We ran G0W0@ωB97X-D3(BJ)//ωB97X-D3(BJ) on gaseous SeMeCl (name: chloro(methyl)selenium) and found that its ionization energy of occupied level 1, counted from the highest, degenerate levels grouped is 8.9 eV, its ionization energy of occupied level 2, counted from the highest, degenerate levels grouped is 11.2 eV, its ionization energy of occupied level 3, counted from the highest, degenerate levels grouped is 12.4 eV, its ionization energy of occupied level 4, counted from the highest, degenerate levels grouped is 12.8 eV, its ionization energy of occupied level 5, counted from the highest, degenerate levels grouped is 13.8 eV and its ionization energy of occupied level 6, counted from the highest, degenerate levels grouped is 15.5 eV. We ran G0W0@ωB97X-D3(BJ)//ωB97X-D3(BJ) on gaseous InH(NMe3) (name: hydrido(trimethylamine)indium) and found that its ionization energy of occupied level 1, counted from the highest, degenerate levels grouped is 6.9 eV. When gaseous B(NCO)3 (name: tris(isocyanato)borane) is calculated with G0W0@ωB97X-D3(BJ)//ωB97X-D3(BJ), the ionization energy of occupied level 1, counted from the highest, degenerate levels grouped is 11.8 eV, the ionization energy of occupied level 2, counted from the highest, degenerate levels grouped is 12.5 eV, the ionization energy of occupied level 3, counted from the highest, degenerate levels grouped is 13.5 eV, the ionization energy of occupied level 4, counted from the highest, degenerate levels grouped is 16.6 eV, the ionization energy of occupied level 5, counted from the highest, degenerate levels grouped is 17.0 eV and the ionization energy of occupied level 6, counted from the highest, degenerate levels grouped is 18.0 eV. When gaseous TiCl2(NMe2) (name: dichloro(dimethylamido)titanium) is calculated with G0W0@ωB97X-D3(BJ)//ωB97X-D3(BJ) (remark: not checked against measurements), the ionization energy of occupied level 1, counted from the highest, degenerate levels grouped is 8.3 eV, the ionization energy of occupied level 2, counted from the highest, degenerate levels grouped is 9.6 eV, the ionization energy of occupied level 3, counted from the highest, degenerate levels grouped is 11.6 eV, the ionization energy of occupied level 4, counted from the highest, degenerate levels grouped is 11.6 eV, the ionization energy of occupied level 5, counted from the highest, degenerate levels grouped is 11.8 eV and the ionization energy of occupied level 6, counted from the highest, degenerate levels grouped is 12.4 eV. When gaseous GaMe(PH3) (name: methyl(phosphine)gallium) is calculated with G0W0@ωB97X-D3(BJ)//ωB97X-D3(BJ), the ionization energy of occupied level 1, counted from the highest, degenerate levels grouped is 7.4 eV. When gaseous IrOCl3 (name: trichlorooxoiridium) is calculated with G0W0@ωB97X-D3(BJ)//ωB97X-D3(BJ) (remark: not checked against measurements), the ionization energy of occupied level 1, counted from the highest, degenerate levels grouped is 10.2 eV, the ionization energy of occupied level 2, counted from the highest, degenerate levels grouped is 12.1 eV, the ionization energy of occupied level 3, counted from the highest, degenerate levels grouped is 13.2 eV, the ionization energy of occupied level 4, counted from the highest, degenerate levels grouped is 13.4 eV, the ionization energy of occupied level 5, counted from the highest, degenerate levels grouped is 14.7 eV and the ionization energy of occupied level 6, counted from the highest, degenerate levels grouped is 14.8 eV. We ran G0W0@ωB97X-D3(BJ)//ωB97X-D3(BJ) on gaseous Mo(EtCp)(CO)2(NO) (name: dicarbonyl(ethylcyclopentadienyl)(nitrosyl)molybdenum) (remark: not checked against measurements) and found that its ionization energy of occupied level 1, counted from the highest, degenerate levels grouped is 7.7 eV, its ionization energy of occupied level 2, counted from the highest, degenerate levels grouped is 8.1 eV, its ionization energy of occupied level 3, counted from the highest, degenerate levels grouped is 8.4 eV, its ionization energy of occupied level 4, counted from the highest, degenerate levels grouped is 9.7 eV, its ionization energy of occupied level 5, counted from the highest, degenerate levels grouped is 12.8 eV and its ionization energy of occupied level 6, counted from the highest, degenerate levels grouped is 13.6 eV. We ran G0W0@ωB97X-D3(BJ)//ωB97X-D3(BJ) on gaseous WCl5(NHMe) (name: pentachloro(methylamido)tungsten) (remark: not checked against measurements) and found that its ionization energy of occupied level 1, counted from the highest, degenerate levels grouped is 10.3 eV, its ionization energy of occupied level 2, counted from the highest, degenerate levels grouped is 10.8 eV, its ionization energy of occupied level 3, counted from the highest, degenerate levels grouped is 10.8 eV, its ionization energy of occupied level 4, counted from the highest, degenerate levels grouped is 11.1 eV, its ionization energy of occupied level 5, counted from the highest, degenerate levels grouped is 11.4 eV and its ionization energy of occupied level 6, counted from the highest, degenerate levels grouped is 11.8 eV. When gaseous MoCl4(NEtMe) (name: tetrachloro(ethylmethylamido)molybdenum) is calculated with G0W0@ωB97X-D3(BJ)//ωB97X-D3(BJ) (remark: not checked against measurements), the ionization energy of occupied level 1, counted from the highest, degenerate levels grouped is 8.7 eV, the ionization energy of occupied level 2, counted from the highest, degenerate levels grouped is 10.1 eV, the ionization energy of occupied level 3, counted from the highest, degenerate levels grouped is 10.1 eV, the ionization energy of occupied level 4, counted from the highest, degenerate levels grouped is 10.4 eV, the ionization energy of occupied level 5, counted from the highest, degenerate levels grouped is 10.7 eV and the ionization energy of occupied level 6, counted from the highest, degenerate levels grouped is 10.8 eV. When gaseous RuOF (name: fluorooxoruthenium) is calculated with G0W0@ωB97X-D3(BJ)//ωB97X-D3(BJ) (remark: not checked against measurements; a ground state's spin is unsure), the ionization energy of occupied level 1, counted from the highest, degenerate levels grouped is 8.7 eV, the ionization energy of occupied level 2, counted from the highest, degenerate levels grouped is 9.9 eV, the ionization energy of occupied level 3, counted from the highest, degenerate levels grouped is 10.4 eV, the ionization energy of occupied level 4, counted from the highest, degenerate levels grouped is 13.4 eV, the ionization energy of occupied level 5, counted from the highest, degenerate levels grouped is 13.9 eV and the ionization energy of occupied level 6, counted from the highest, degenerate levels grouped is 14.2 eV. When gaseous W(O)Me2 (name: dimethyloxotungsten) is calculated with G0W0@ωB97X-D3(BJ)//ωB97X-D3(BJ) (remark: not checked against measurements; a ground state's spin is unsure), the ionization energy of occupied level 1, counted from the highest, degenerate levels grouped is 8.2 eV, the ionization energy of occupied level 2, counted from the highest, degenerate levels grouped is 9.0 eV, the ionization energy of occupied level 3, counted from the highest, degenerate levels grouped is 10.0 eV, the ionization energy of occupied level 4, counted from the highest, degenerate levels grouped is 11.3 eV, the ionization energy of occupied level 5, counted from the highest, degenerate levels grouped is 11.6 eV and the ionization energy of occupied level 6, counted from the highest, degenerate levels grouped is 12.7 eV. We ran G0W0@ωB97X-D3(BJ)//ωB97X-D3(BJ) on gaseous Se(NEtMe)(OH) (name: (ethylmethylamido)(hydroxo)selenium) and found that its ionization energy of occupied level 1, counted from the highest, degenerate levels grouped is 8.7 eV, its ionization energy of occupied level 2, counted from the highest, degenerate levels grouped is 9.2 eV, its ionization energy of occupied level 3, counted from the highest, degenerate levels grouped is 11.1 eV, its ionization energy of occupied level 4, counted from the highest, degenerate levels grouped is 12.6 eV, its ionization energy of occupied level 5, counted from the highest, degenerate levels grouped is 12.8 eV and its ionization energy of occupied level 6, counted from the highest, degenerate levels grouped is 13.2 eV. When gaseous InMe2(NCO) (name: (isocyanato)dimethylindium) is calculated with G0W0@ωB97X-D3(BJ)//ωB97X-D3(BJ), the ionization energy of occupied level 1, counted from the highest, degenerate levels grouped is 9.9 eV. We ran G0W0@ωB97X-D3(BJ)//ωB97X-D3(BJ) on gaseous VCl2 (name: vanadium dichloride) (remark: not checked against measurements) and found that its ionization energy of occupied level 1, counted from the highest, degenerate levels grouped is 9.7 eV, its ionization energy of occupied level 2, counted from the highest, degenerate levels grouped is 10.3 eV, its ionization energy of occupied level 3, counted from the highest, degenerate levels grouped is 11.9 eV, its ionization energy of occupied level 4, counted from the highest, degenerate levels grouped is 12.3 eV, its ionization energy of occupied level 5, counted from the highest, degenerate levels grouped is 12.3 eV and its ionization energy of occupied level 6, counted from the highest, degenerate levels grouped is 13.6 eV. We ran G0W0@ωB97X-D3(BJ)//ωB97X-D3(BJ) on gaseous SiHBr2 (name: dibromosilyl radical) (remark: not checked against measurements) and found that its ionization energy of occupied level 1, counted from the highest, degenerate levels grouped is 8.9 eV, its ionization energy of occupied level 2, counted from the highest, degenerate levels grouped is 11.1 eV, its ionization energy of occupied level 3, counted from the highest, degenerate levels grouped is 11.4 eV, its ionization energy of occupied level 4, counted from the highest, degenerate levels grouped is 11.9 eV, its ionization energy of occupied level 5, counted from the highest, degenerate levels grouped is 12.4 eV and its ionization energy of occupied level 6, counted from the highest, degenerate levels grouped is 13.3 eV. When gaseous CoCl2(OH2) (name: aquadichlorocobalt) is calculated with G0W0@ωB97X-D3(BJ)//ωB97X-D3(BJ) (remark: not checked against measurements), the ionization energy of occupied level 1, counted from the highest, degenerate levels grouped is 10.3 eV, the ionization energy of occupied level 2, counted from the highest, degenerate levels grouped is 10.7 eV, the ionization energy of occupied level 3, counted from the highest, degenerate levels grouped is 10.9 eV, the ionization energy of occupied level 4, counted from the highest, degenerate levels grouped is 11.1 eV, the ionization energy of occupied level 5, counted from the highest, degenerate levels grouped is 11.4 eV and the ionization energy of occupied level 6, counted from the highest, degenerate levels grouped is 11.8 eV. When gaseous SnClI3 (name: chlorotriiodotin) is calculated with G0W0@ωB97X-D3(BJ)//ωB97X-D3(BJ), the ionization energy of occupied level 1, counted from the highest, degenerate levels grouped is 10.2 eV. We ran G0W0@ωB97X-D3(BJ)//ωB97X-D3(BJ) on gaseous Re(NMe2) (name: (dimethylamido)rhenium) (remark: not checked against measurements) and found that its ionization energy of occupied level 1, counted from the highest, degenerate levels grouped is 6.4 eV, its ionization energy of occupied level 2, counted from the highest, degenerate levels grouped is 7.0 eV, its ionization energy of occupied level 3, counted from the highest, degenerate levels grouped is 8.4 eV, its ionization energy of occupied level 4, counted from the highest, degenerate levels grouped is 8.9 eV, its ionization energy of occupied level 5, counted from the highest, degenerate levels grouped is 9.0 eV and its ionization energy of occupied level 6, counted from the highest, degenerate levels grouped is 10.5 eV. When gaseous SiH2(nPr) (name: dihydrido(propyl)silicon) is calculated with G0W0@ωB97X-D3(BJ)//ωB97X-D3(BJ) (remark: not checked against measurements), the ionization energy of occupied level 1, counted from the highest, degenerate levels grouped is 8.2 eV, the ionization energy of occupied level 2, counted from the highest, degenerate levels grouped is 11.0 eV, the ionization energy of occupied level 3, counted from the highest, degenerate levels grouped is 11.3 eV, the ionization energy of occupied level 4, counted from the highest, degenerate levels grouped is 12.1 eV, the ionization energy of occupied level 5, counted from the highest, degenerate levels grouped is 12.3 eV and the ionization energy of occupied level 6, counted from the highest, degenerate levels grouped is 12.5 eV. When gaseous Ir(C5Me5)(CO)2 (name: dicarbonyl(pentamethylcyclopentadienyl)iridium) is calculated with G0W0@ωB97X-D3(BJ)//ωB97X-D3(BJ) (remark: not checked against measurements), the ionization energy of occupied level 1, counted from the highest, degenerate levels grouped is 6.9 eV, the ionization energy of occupied level 2, counted from the highest, degenerate levels grouped is 8.0 eV, the ionization energy of occupied level 3, counted from the highest, degenerate levels grouped is 8.9 eV, the ionization energy of occupied level 4, counted from the highest, degenerate levels grouped is 9.1 eV, the ionization energy of occupied level 5, counted from the highest, degenerate levels grouped is 9.7 eV and the ionization energy of occupied level 6, counted from the highest, degenerate levels grouped is 10.0 eV. When gaseous TeCl(NCO) (name: chloro(isocyanato)tellurium) is calculated with G0W0@ωB97X-D3(BJ)//ωB97X-D3(BJ), the ionization energy of occupied level 1, counted from the highest, degenerate levels grouped is 8.7 eV. We ran G0W0@ωB97X-D3(BJ)//ωB97X-D3(BJ) on gaseous Ru(Me-amd)2(CO)2 (name: dicarbonylbis(N,N'-dimethylacetamidinato)ruthenium) (remark: not checked against measurements) and found that its ionization energy of occupied level 1, counted from the highest, degenerate levels grouped is 7.3 eV, its ionization energy of occupied level 2, counted from the highest, degenerate levels grouped is 8.3 eV, its ionization energy of occupied level 3, counted from the highest, degenerate levels grouped is 9.2 eV, its ionization energy of occupied level 4, counted from the highest, degenerate levels grouped is 9.7 eV, its ionization energy of occupied level 5, counted from the highest, degenerate levels grouped is 10.0 eV and its ionization energy of occupied level 6, counted from the highest, degenerate levels grouped is 10.3 eV. When gaseous ZnEt(iBu) (name: ethyl(isobutyl)zinc) is calculated with G0W0@ωB97X-D3(BJ)//ωB97X-D3(BJ), the ionization energy of occupied level 1, counted from the highest, degenerate levels grouped is 8.7 eV. When gaseous SnH(NH2)3 (name: triamidohydridotin) is calculated with G0W0@ωB97X-D3(BJ)//ωB97X-D3(BJ), the ionization energy of occupied level 1, counted from the highest, degenerate levels grouped is 9.3 eV. We ran G0W0@ωB97X-D3(BJ)//ωB97X-D3(BJ) on gaseous Si(OMe)3(OCH2CF3) (name: trimethoxy(2,2,2-trifluoroethoxy)silane) and found that its ionization energy of occupied level 1, counted from the highest, degenerate levels grouped is 11.1 eV, its ionization energy of occupied level 2, counted from the highest, degenerate levels grouped is 11.5 eV, its ionization energy of occupied level 3, counted from the highest, degenerate levels grouped is 11.8 eV, its ionization energy of occupied level 4, counted from the highest, degenerate levels grouped is 12.1 eV, its ionization energy of occupied level 5, counted from the highest, degenerate levels grouped is 12.2 eV and its ionization energy of occupied level 6, counted from the highest, degenerate levels grouped is 12.6 eV. When gaseous HfF4 (name: hafnium tetrafluoride) is calculated with G0W0@ωB97X-D3(BJ)//ωB97X-D3(BJ) (remark: not checked against measurements), the ionization energy of occupied level 1, counted from the highest, degenerate levels grouped is 15.4 eV, the ionization energy of occupied level 2, counted from the highest, degenerate levels grouped is 16.5 eV, the ionization energy of occupied level 3, counted from the highest, degenerate levels grouped is 16.6 eV and the ionization energy of occupied level 4, counted from the highest, degenerate levels grouped is 36.6 eV. We ran G0W0@ωB97X-D3(BJ)//ωB97X-D3(BJ) on gaseous SiH(OEt) (name: ethoxohydridosilicon) and found that its ionization energy of occupied level 1, counted from the highest, degenerate levels grouped is 9.0 eV, its ionization energy of occupied level 2, counted from the highest, degenerate levels grouped is 11.7 eV, its ionization energy of occupied level 3, counted from the highest, degenerate levels grouped is 13.5 eV, its ionization energy of occupied level 4, counted from the highest, degenerate levels grouped is 13.9 eV, its ionization energy of occupied level 5, counted from the highest, degenerate levels grouped is 14.9 eV and its ionization energy of occupied level 6, counted from the highest, degenerate levels grouped is 15.0 eV. We ran G0W0@ωB97X-D3(BJ)//ωB97X-D3(BJ) on gaseous RhF(CO)3 (name: tricarbonylfluororhodium) (remark: not checked against measurements) and found that its ionization energy of occupied level 1, counted from the highest, degenerate levels grouped is 9.1 eV, its ionization energy of occupied level 2, counted from the highest, degenerate levels grouped is 9.7 eV, its ionization energy of occupied level 3, counted from the highest, degenerate levels grouped is 10.4 eV, its ionization energy of occupied level 4, counted from the highest, degenerate levels grouped is 10.6 eV, its ionization energy of occupied level 5, counted from the highest, degenerate levels grouped is 12.6 eV and its ionization energy of occupied level 6, counted from the highest, degenerate levels grouped is 12.8 eV. When gaseous HfMeCl (name: chloro(methyl)hafnium) is calculated with G0W0@ωB97X-D3(BJ)//ωB97X-D3(BJ) (remark: not checked against measurements), the ionization energy of occupied level 1, counted from the highest, degenerate levels grouped is 7.1 eV, the ionization energy of occupied level 2, counted from the highest, degenerate levels grouped is 10.3 eV, the ionization energy of occupied level 3, counted from the highest, degenerate levels grouped is 12.0 eV, the ionization energy of occupied level 4, counted from the highest, degenerate levels grouped is 12.9 eV, the ionization energy of occupied level 5, counted from the highest, degenerate levels grouped is 14.3 eV and the ionization energy of occupied level 6, counted from the highest, degenerate levels grouped is 22.0 eV. We ran G0W0@ωB97X-D3(BJ)//ωB97X-D3(BJ) on gaseous MoO2Cl(NMe2) (name: chloro(dimethylamido)dioxomolybdenum) (remark: not checked against measurements) and found that its ionization energy of occupied level 1, counted from the highest, degenerate levels grouped is 9.9 eV, its ionization energy of occupied level 2, counted from the highest, degenerate levels grouped is 11.3 eV, its ionization energy of occupied level 3, counted from the highest, degenerate levels grouped is 11.6 eV, its ionization energy of occupied level 4, counted from the highest, degenerate levels grouped is 11.9 eV, its ionization energy of occupied level 5, counted from the highest, degenerate levels grouped is 12.8 eV and its ionization energy of occupied level 6, counted from the highest, degenerate levels grouped is 13.2 eV. When gaseous IrI (name: iridium monoiodide) is calculated with G0W0@ωB97X-D3(BJ)//ωB97X-D3(BJ) (remark: not checked against measurements), the ionization energy of occupied level 1, counted from the highest, degenerate levels grouped is 8.2 eV, the ionization energy of occupied level 2, counted from the highest, degenerate levels grouped is 8.5 eV, the ionization energy of occupied level 3, counted from the highest, degenerate levels grouped is 8.8 eV, the ionization energy of occupied level 4, counted from the highest, degenerate levels grouped is 9.0 eV, the ionization energy of occupied level 5, counted from the highest, degenerate levels grouped is 9.1 eV and the ionization energy of occupied level 6, counted from the highest, degenerate levels grouped is 9.4 eV. When gaseous SiH(vinyl) (name: hydrido(vinyl)silicon) is calculated with G0W0@ωB97X-D3(BJ)//ωB97X-D3(BJ), the ionization energy of occupied level 1, counted from the highest, degenerate levels grouped is 8.8 eV, the ionization energy of occupied level 2, counted from the highest, degenerate levels grouped is 10.9 eV, the ionization energy of occupied level 3, counted from the highest, degenerate levels grouped is 11.4 eV, the ionization energy of occupied level 4, counted from the highest, degenerate levels grouped is 14.1 eV, the ionization energy of occupied level 5, counted from the highest, degenerate levels grouped is 15.7 eV and the ionization energy of occupied level 6, counted from the highest, degenerate levels grouped is 16.9 eV.